Calculated properties

| compound | system | theory | remark | result |
|---|---|---|---|---|
| clean Ru(0001) | reaction Al(iBu)3 → C12H26Al* + H* (by C-H scission; Al(iBu)3 = triisobutylaluminium), at a gas pressure of 10 Pa, in a 1.57 nm² simulation cell | transition-state theory on optB88-vdW//r2SCAN+rVV10 | r2SCAN+rVV10 missed its lab check on sticking probabilities; a lower path may exist; with estimated vibrations | log10 of the first-order rate constant for reaction of the adsorbed species, in s⁻¹, at 250 °C 9.2 |
| methylated amorphous SiO2 (a model of SiOCH), with 2.8 Si-CH3 and 1.4 OH per nm² | reaction O-H* + SiH(NMe2)3 → O-Si(NMe2)3* + H2 (SiH(NMe2)3 = tris(dimethylamino)silane), 1.45 nm² cell, gas at 10 Pa | transition-state theory on optB88-vdW//r2SCAN+rVV10 | r2SCAN+rVV10 missed its lab check on sticking probabilities; one patch of a glass that a learned potential made; the slab may have a lower form; with estimated vibrations | log10 of the first-order rate constant for reaction of the adsorbed species, in s⁻¹, at 250 °C -5.3 |
| amorphous HfO2 with 6.7×10¹⁴ OH/cm² | reaction Hf(NEtMe)4 → HfC12H32N4(H)* (in which the surface's O-H bond parts, with what it took from the surface in brackets; Hf(NEtMe)4 = tetrakis(ethylmethylamido)hafnium) at a full inhibitor layer of acetylacetone (enol) (bound by Hacac + OH* → C5H7O2* + H2O; 3.3 per nm²), less one molecule per cell,, at a gas pressure of 10 Pa, in a 1.19 nm² simulation cell | transition-state theory on HSE06-D3(BJ)//r2SCAN+rVV10 | not checked against measurements; crowded by its periodic images; one patch of a glass that a learned potential made; with estimated vibrations | log10 of the first-order rate constant for reaction of the adsorbed species, in s⁻¹, at 250 °C -1.3 |
| bare W(110) | reaction HfI4 → HfI3* + I* at a full inhibitor layer of butanal (bound by butanal → C4H7O* + ½ H2; 4.0 per nm²), 1.48 nm² cell, gas at 10 Pa | transition-state theory on optB88-vdW//r2SCAN+rVV10 | not checked against measurements; from a constrained structure, not a true saddle; the inhibitors move aside, over an unknown barrier; with estimated vibrations | log10 of the first-order rate constant for reaction of the adsorbed species, in s⁻¹, at 250 °C -9.9 |
| amorphous Al2O3 with 7.2×10¹⁴ OH/cm² | reaction Si(nPr)Cl3 → Si(nPr)Cl2* + Cl* (Si(nPr)Cl3 = trichloro(propyl)silane), at a gas pressure of 10 Pa, in a 1.11 nm² simulation cell | transition-state theory on HSE06-D3(BJ)//r2SCAN+rVV10 | r2SCAN+rVV10 missed its lab check on sticking probabilities; includes a surface proton's move; one patch of a glass that a learned potential made; the slab has a lower form; with estimated vibrations | log10 of the first-order rate constant for reaction of the adsorbed species, in s⁻¹, at 250 °C 4.1 |
| amorphous Si3N4 with 4.3 NH2 and 4.3 NH per nm² | reaction [C2H3O2]* + MoF6 → F* + [C2H3O2]MoF5 at a full inhibitor layer of acetic acid (bound by AcOH + NH2* → C2H3O2* + NH3; 4.3 per nm²), less one molecule per cell,, 1.16 nm² cell, gas at 10 Pa | transition-state theory on optB88-vdW//r2SCAN+rVV10 | not checked against measurements; a higher saddle may lie on the way; an unconfirmed saddle; its edge-sharing tetrahedra may be unusually reactive; one patch of a glass that a learned potential made; the slab has a lower form; with estimated vibrations | log10 of the first-order rate constant for reaction of the adsorbed species, in s⁻¹, at 400 °C 3.0 |